At the r²SCAN+rVV10 level, an isolated Pt atom on a single MoS2 layer shows an adatom–S bond length (shortest) at the lowest-barrier diffusion transition state of 2.26 Å, a perpendicular height at the transition state for the most favourable hop, referenced to the clean surface's highest atom of 1.47 Å, a Bader charge at the transition state of the lowest-barrier hop of 0.11 e and an absolute Hirshfeld spin moment of the adatom at the saddle point of the easiest hop of 0.00 μ_B.